First-principles data

the reaction SiH3I* → SiH3* + I* on Si-terminated C54-TiSi2(111) precovered with 15.4 Si per nm², 1.36 nm² cell by harmonic transition-state theory on optB88-vdW//rev-vdW-DF2 (remark: the same calculation in rev-vdW-DF2 missed its lab check on clean surfaces' barriers; the surface itself rearranges; the layer rearranges into a lower form than its reference; the layer is metastable) → 300 °C reverse rate constant per site at unit coverages, log10(k/s⁻¹) -6.4